Simulation summary

Formula; Symmetry; System; Method; Remark; net μ_spin per cell [Bohr magnetons]; Maximum atom-resolved spin moment [Bohr magnetons]
PbZnTe2; -; neutral Zn vacancy in a sheet, 36-atom cell; DFT (PBEsol); doubtful; 0.318; 0.021
Ga7N2P3As2; P1, No. 1; neutral Ga vacancy (site 6 of 7), 28-atom cell; PBEsol0; doubtful; 0.500; 0.261
Zr3Ge2SiN8; Imm2; In substituting for Zr (6-fold site), 1 in 6; DFT (PBEsol); doubtful; 0.473; 0.080
SrYF5; C2/c; Cd substituting for Y, 1 in 4; DFT (r2SCAN); -; 1; 0.455